At the DFT-r2SCAN level, the (211) surface plane of Zr<sub>2</sub>TcRu (space group Fm-3m, #225) shows a vacuum work function of 3.61 eV.

According to DFT-r2SCAN, Ca2NiIrO6 (space group P21/c) has a K<sub>0</sub> of 157 GPa.

According to DFT-r2SCAN, magnesium aluminum oxide (MgAl<sub>2</sub>O<sub>4</sub>) (space group P2<sub>1</sub>/c, #14) has a K<sub>0</sub> of 107 GPa. In experiments on MgAl2O4 (spinel, Fd-3m), the bulk modulus is 194 GPa (high-pressure structure study).

According to DFT-HSE06, β-lanthanum scandium borate has a net magnetization of 0.00 μB/atom.

According to DFT-HSE06, In3AlO6 (space group R-3) (remark: or more) has a minimum same-k energy spacing from the lowest conduction band to the next near the conduction band minimum in HSE06 of 3 eV.

According to DFT-r2SCAN, La<sub>6</sub>Rh<sub>3</sub>Au (space group P2<sub>1</sub>/m, #11) has a heat of formation of -0.71 eV atom⁻¹.

At the HSE06+D3 level, BiB<sub>31</sub>N<sub>32</sub> (space group Imm2, #44) shows an average volume per atom of 9.2 A^3/atom.

According to the study of a defect (r²SCAN+rVV10, against HSE06's band edges), vanadium substituting for As in Ge<sub>2</sub>As<sub>2</sub>Se<sub>5</sub> (space group P-3m1, #164) has a defect formation enthalpy at mid-gap E<sub>F</sub> under the growth conditions most favourable to the defect of -0.16 eV and a defect formation energy E<sub>f</sub> (most stable site, E<sub>F</sub> at mid-gap, growth conditions favoring the defect) of -0.16 eV.

According to DFT-HSE06, Ta<sub>4</sub>Nb<sub>8</sub>O<sub>28</sub>BrF<sub>3</sub> (space group Cmmm, #65) has a net magnetization of 0.00 μB/atom.

At the DFT-r2SCAN level, Mg<sub>2</sub>Pd<sub>4</sub>CdTl (space group Pbam, #55) shows a K<sub>0</sub> of 108 GPa.

According to DFT-r2SCAN, the (001) surface plane of MgNi<sub>2</sub>O<sub>4</sub> (space group I4<sub>1</sub>/amd, #141) has a r²SCAN adsorption energy of F of 0.943 eV.

According to DFT-HSE06, Hg<sub>2</sub>TeI<sub>3</sub> (space group P2<sub>1</sub>/c, #14) has a calculated smallest direct band-gap energy E<sub>g</sub>,dir of 2.61 eV.

At the DFT-r2SCAN level, a neutral La-site vacancy (V<sub>La</sub>) in La<sub>2</sub>GeS<sub>5</sub> (space group P2<sub>1</sub>/c, #14) (lanthanum-rich environment) shows a formation energy E<sub>f</sub> of 8.47 eV.

According to r²SCAN+rVV10, Y<sub>2</sub>Os (space group I4/mmm, #139) has a ρ<sub>calc</sub> of 8.10 g/cm^3, an energy above the convex hull of competing phases of 24 meV atom⁻¹, a cohesive energy of 5.97 eV atom⁻¹ and a density of states at the Fermi level of 0.36 per eV per atom.

At the DFT-HSE06 level, SrAl2Sb2O7 (space group R32) shows a calculated energy band gap of 4.37 eV.

According to r²SCAN+rVV10, ruthenium tetraboride (RuB<sub>4</sub>) (space group Pnnm, #58) has an average volume per atom of 8.2 A^3/atom.

At the DFT-r2SCAN level, Lu7Y8RuO16(O2)8 (space group Cm) shows a ρ<sub>calc</sub> of 7.07 g/cm^3, an energy above the convex hull of competing phases of 106 meV atom⁻¹ and a cohesive energy of 6.36 eV atom⁻¹.

According to DFT-HSE06, BaCdS<sub>2</sub> (space group Pnma, #62) has a calculated smallest direct band-gap energy E<sub>g</sub>,dir of 2.78 eV.

According to the study of a defect (r²SCAN, against HSE06's band edges, with one trapped carrier's self-interaction removed), Mg on Zr's site in Zr3O3N2 (space group Cmcm) has a defect formation enthalpy at mid-gap E<sub>F</sub> under the growth conditions most favourable to the defect of 2.56 eV.

According to G0W0 from r²SCAN, ThTa<sub>2</sub>O<sub>7</sub> (space group Imma, #74) has an offset of the lowest direct bandgap above the fundamental bandgap in one-shot GW before excitonic corrections of 0.36 eV.

According to r²SCAN+rVV10, the (012) surface of ZnAlSbTe (space group Pmm2) (remark: may be polar) has a specific surface energy of 0.68 J/m².

According to the study of doping limits (r²SCAN+rVV10, against HSE06's band edges), In<sub>5</sub>P<sub>3</sub>Te<sub>3</sub> (space group Pmm2, #25) has a CBM energy minus n-type Fermi-level pinning energy of -0.27 eV and a Fermi-level limit for hole doping, measured upward from the top of the valence band of -0.44 eV.

According to DFT-PBEsol, the (331) surface plane of Co<sub>2</sub>ZnSi (space group Fm-3m, #225) (spin-unpolarized) has a vacuum work function of 4.77 eV.

At the r²SCAN+rVV10 level, Ba2GeSb2 (space group P21/c) (elements: metals) shows a minimum site-exchange energy of two unlike atoms of 1.14 eV.